Calculated properties

At the r2SCAN meta-GGA level, Cr impurity in TaN (tantalum(III) nitride) in #189 (rich limits set by the pure elements or spontaneous vacancies, ignoring other compounds) (remark: not checked against measurements; may not be converged with the cell's size; this route is in doubt) shows a Q_int (equilibrium, Ta-rich, from the most stable site) of 7.59 eV and a Q_int (equilibrium, N-rich, from the most stable site) of 10.29 eV.

At the PBEsol on r2SCAN geometries level, Fe impurity in Pd₂Si (dipalladium silicide) in #189 (rich limits set by the pure elements or spontaneous vacancies, ignoring other compounds) (remark: not checked against measurements; this route is in doubt) shows a Q_int (equilibrium, Pd-rich, from the most stable site) of 3.18 eV and a Q_int (equilibrium, Si-rich, from the most stable site) of 3.11 eV.

According to RPBE on r2SCAN geometries, Rh impurity in ZrC (zirconium(IV) carbide) in #225 (rich limits set by the pure elements or spontaneous vacancies, ignoring other compounds) (remark: not checked against measurements) has a Q_int (equilibrium, Zr-rich, from the most stable site) of 4.21 eV and a Q_int (equilibrium, C-rich, from the most stable site) of 5.07 eV.

At the PBEsol on r2SCAN geometries level, dissolved Ir in ZrB2 in P6/mmm (rich limits set by the pure elements or spontaneous vacancies, ignoring other compounds) (remark: not checked against measurements; may not be converged with the cell's size; this route is in doubt) shows a Q_int (equilibrium, Zr-rich, from the most stable site) of 8.56 eV and a Q_int (equilibrium, B-rich, from the most stable site) of 9.41 eV.

According to RPBE on r2SCAN geometries, Fe impurity in RhSi (rhodium monosilicide) in #62 (rich limits set by the pure elements or spontaneous vacancies, ignoring other compounds) (remark: not checked against measurements) has a Q_int (equilibrium, Rh-rich, from the most stable site) of 2.41 eV and a Q_int (equilibrium, Si-rich, from the most stable site) of 3.77 eV.

According to PBEsol on r2SCAN geometries, Ir impurity in Ta₂N (tantalum heminitride) in #162 (rich limits set by the pure elements or spontaneous vacancies, ignoring other compounds) (remark: not checked against measurements; a lower, disordered structure isn't counted; this route is in doubt) has a Q_int (equilibrium, Ta-rich, from the most stable site) of 4.93 eV and a Q_int (equilibrium, N-rich, from the most stable site) of 6.52 eV.

At the RPBE on r2SCAN geometries level, Pd impurity in MoSi₂ (moly disilicide) in #139 (rich limits set by the pure elements or spontaneous vacancies, ignoring other compounds) (remark: not checked against measurements; may not be converged with the cell's size; this route is in doubt) shows a Q_int (equilibrium, Mo-rich, from the most stable site) of 5.40 eV and a Q_int (equilibrium, Si-rich, from the most stable site) of 6.05 eV.

At the PBEsol on r2SCAN geometries level, Fe impurity in Hf (hafnium metal) in #194 (remark: the same calculation in r2SCAN missed its lab check) shows an activation energy for interstitial diffusion at equilibrium, referenced to the most stable site of 0.49 eV.

At the optB86b-vdW on r2SCAN geometries level, dissolved In in MoN in Pnma (rich limits set by the pure elements or spontaneous vacancies, ignoring other compounds) (remark: not checked against measurements; the perfect host can distort, which makes this less sure; this route is in doubt) shows a Q_int (equilibrium, Mo-rich, from the most stable site) of 10.40 eV and a Q_int (equilibrium, N-rich, from the most stable site) of 11.47 eV.

At the PBEsol on r2SCAN geometries level, Rh impurity in IrO₂ (iridium(IV) oxide) in #136 (rich limits set by the pure elements or spontaneous vacancies, ignoring other compounds) (remark: not checked against measurements) shows a Q_int (equilibrium, Ir-rich, from the most stable site) of 5.55 eV and a Q_int (equilibrium, O-rich, from the most stable site) of 8.21 eV.

At the RPBE on r2SCAN geometries level, Be impurity in VN (vanadium(III) nitride) in #187 (rich limits set by the pure elements or spontaneous vacancies, ignoring other compounds) (remark: not checked against measurements; a structure wasn't relaxed in its final electronic state) shows a Q_int (equilibrium, V-rich, from the most stable site) of 4.74 eV and a Q_int (equilibrium, N-rich, from the most stable site) of 5.36 eV.

At the RPBE on r2SCAN geometries level, dissolved Zn in HfB2 in P6/mmm (rich limits set by the pure elements or spontaneous vacancies, ignoring other compounds) (remark: not checked against measurements; may not be converged with the cell's size; this route is in doubt) shows a Q_int (equilibrium, Hf-rich, from the most stable site) of 10.07 eV and a Q_int (equilibrium, B-rich, from the most stable site) of 10.32 eV.

According to PBEsol on r2SCAN geometries, dissolved V in Ni3Si in Pm-3m (rich limits set by the pure elements or spontaneous vacancies, ignoring other compounds) (remark: not checked against measurements) has a Q_int (equilibrium, Ni-rich, from the most stable site) of 5.87 eV and a Q_int (equilibrium, Si-rich, from the most stable site) of 4.89 eV.

At the RPBE on r2SCAN geometries level, Sn impurity in RuSi (ruthenium monosilicide) in #221 (rich limits set by the pure elements or spontaneous vacancies, ignoring other compounds) (remark: not checked against measurements) shows a Q_int (equilibrium, Ru-rich, from the most stable site) of 8.85 eV and a Q_int (equilibrium, Si-rich, from the most stable site) of 8.38 eV.

At the r2SCAN meta-GGA level, Ni impurity in Ta (elemental tantalum) in #136 (remark: this method missed its lab check; this route is in doubt) shows an activation energy for interstitial diffusion at equilibrium, referenced to the most stable site of 2.78 eV.

According to RPBE on r2SCAN geometries, dissolved Mg in Ta4N5 in I4/m (rich limits set by the pure elements or spontaneous vacancies, ignoring other compounds) (remark: not checked against measurements; this route is in doubt) has a Q_int (equilibrium, Ta-rich, from the most stable site) of 4.38 eV and a Q_int (equilibrium, N-rich, from the most stable site) of 6.02 eV.

At the RPBE on r2SCAN geometries level, Rh impurity in Nb₂N (niobium subnitride) in #162 (rich limits set by the pure elements or spontaneous vacancies, ignoring other compounds) (remark: not checked against measurements; a lower, disordered structure isn't counted; this route is in doubt) shows a Q_int (equilibrium, Nb-rich, from the most stable site) of 3.80 eV and a Q_int (equilibrium, N-rich, from the most stable site) of 5.02 eV.

At the optB86b-vdW on r2SCAN geometries level, Cr impurity in Nb (columbium) in #229 (remark: the same calculation in r2SCAN missed its lab check) shows an activation energy for interstitial diffusion at equilibrium, referenced to the most stable site of 2.63 eV.

According to r2SCAN meta-GGA, Ga impurity in TiB₂ (titanium diboride) in #191 (rich limits set by the pure elements or spontaneous vacancies, ignoring other compounds) (remark: not checked against measurements; may not be converged with the cell's size; this route is in doubt) has a Q_int (equilibrium, Ti-rich, from the most stable site) of 9.89 eV and a Q_int (equilibrium, B-rich, from the most stable site) of 10.09 eV.

According to PBEsol on r2SCAN geometries, dissolved V in Mo3Si in Pm-3n (rich limits set by the pure elements or spontaneous vacancies, ignoring other compounds) (remark: not checked against measurements) has a Q_int (equilibrium, Mo-rich, from the most stable site) of 7.42 eV and a Q_int (equilibrium, Si-rich, from the most stable site) of 7.91 eV.

According to r2SCAN meta-GGA, dissolved Y in WN in Pm-3m (rich limits set by the pure elements or spontaneous vacancies, ignoring other compounds) (remark: not checked against measurements) has a Q_int (equilibrium, W-rich, from the most stable site) of 6.38 eV and a Q_int (equilibrium, N-rich, from the most stable site) of 6.94 eV.

At the PBEsol on r2SCAN geometries level, Sn impurity in NbN (niobium(III) nitride) in #187 (rich limits set by the pure elements or spontaneous vacancies, ignoring other compounds) (remark: not checked against measurements) shows a Q_int (equilibrium, Nb-rich, from the most stable site) of 11.95 eV and a Q_int (equilibrium, N-rich, from the most stable site) of 14.61 eV.

According to RPBE on r2SCAN geometries, Zn impurity in WC (tungsten monocarbide) in #187 (rich limits set by the pure elements or spontaneous vacancies, ignoring other compounds) (remark: not checked against measurements) has a Q_int (equilibrium, W-rich, from the most stable site) of 5.60 eV and a Q_int (equilibrium, C-rich, from the most stable site) of 6.01 eV.

At the RPBE on r2SCAN geometries level, dissolved Nb in TiSi2 in Cmcm (rich limits set by the pure elements or spontaneous vacancies, ignoring other compounds) (remark: not checked against measurements) shows a Q_int (equilibrium, Ti-rich, from the most stable site) of 5.75 eV and a Q_int (equilibrium, Si-rich, from the most stable site) of 7.13 eV.

At the r2SCAN meta-GGA level, Be impurity in Mo₂C (molybdenum hemicarbide) in #60 (rich limits set by the pure elements or spontaneous vacancies, ignoring other compounds) (remark: not checked against measurements) shows a Q_int (equilibrium, Mo-rich, from the most stable site) of 2.47 eV and a Q_int (equilibrium, C-rich, from the most stable site) of 2.73 eV.

At the PBEsol on r2SCAN geometries level, dissolved Os in Ti5Si3 in P63/mcm (rich limits set by the pure elements or spontaneous vacancies, ignoring other compounds) (remark: not checked against measurements; a lower, disordered structure isn't counted; this route is in doubt) shows a Q_int (equilibrium, Ti-rich, from the most stable site) of 2.12 eV and a Q_int (equilibrium, Si-rich, from the most stable site) of 3.04 eV.

According to RPBE on r2SCAN geometries, dissolved Sn in HfC in Fm-3m (rich limits set by the pure elements or spontaneous vacancies, ignoring other compounds) (remark: not checked against measurements) has a Q_int (equilibrium, Hf-rich, from the most stable site) of 8.20 eV and a Q_int (equilibrium, C-rich, from the most stable site) of 9.32 eV.